| Formula | Case | Theory | Eckart tunneling correction factor for the highest transition state at 100 °C | Eckart tunneling correction factor for the highest transition state at 200 °C | Eckart tunneling correction factor for the highest transition state at 300 °C | Eckart tunneling correction factor for the highest transition state at 400 °C |
|---|---|---|---|---|---|---|
| metathesis reaction TiBr4 + SiH(CH3)3 → TiHBr3 + SiBr(CH3)3 in the gas phase | - | ωB97M-V//ωB97X-D3(BJ) | 1 | 1 | 1 | 1 |
| the gas-phase reaction C6H5NH2 + Si(O)(OSiH3)2 → Si(OH)(OSiH3)2(NHC6H5) | second reactant: a molecular model of a silanone, which is an Si=O; surface modeled: silica | ωB97M-V//ωB97X-D3(BJ) | 1 | 1 | 1 | 1 |